Calculated properties

Q: What does LAK on r2SCAN geometries give for an In atom (bonded to 5 O; 2.72 Å from the defect) at interstitial H (charge -1; as H on metal; nearest metals In at 2.1 Å, In at 2.1 Å, Zn at 2.7 Å, Ga at 2.7 Å and In at 2.7 Å) in am-InGaZnO₄ (remark: such values missed their lab check, which had only other elements; a learned potential made the glass; usually not the lowest form at this charge)?
A: The indium-115 quadrupolar coupling C_Q is 150 MHz.

Q: What does r2SCAN give for an In atom (neighbours O at 2.08, 2.15, 2.18, 2.22, 2.29 and 2.34 Å; nearest metal In at 3.23 Å; 3.3 Å from the defect) at an O vacancy (charge +2; the missing O was bonded to 3 In and 1 Zn; nearest metals Zn at 1.9 Å, In at 2.1 Å, In at 2.4 Å, In at 2.9 Å and In at 3.3 Å) in amorphous In-Zn-O with In:Zn = 2:1 (remark: such values missed their lab check, which had only other elements; a learned potential made the glass; includes a lasting rearrangement of the glass)?
A: The indium-115 quadrupolar coupling C_Q is -210 MHz and the electric field gradient asymmetry parameter is 0.67.

Task: estimate the HSE06 on r2SCAN geometries result for an In atom (bonded to 5 O at 2.13 to 2.17 Å) in non-crystalline In–Ga–Zn oxide with [In]:[Ga]:[Zn] = 4:1:1 (pristine structure from quench run 1) (remark: such values missed their lab check, which had only other elements; a learned potential made the glass).
Answer: indium-115 quadrupolar coupling C_Q 222 MHz

Q: What does r2SCAN with semicore states give for an In atom (bonded to 6 O at 2.14 to 2.29 Å) in non-crystalline In–Ga–Zn oxide with [In]:[Ga]:[Zn] = 3:1:2 (pristine structure from quench run 4) (remark: such values missed their lab check, which had only other elements; a learned potential made the glass)?
A: The indium-115 quadrupolar coupling C_Q is 187 MHz.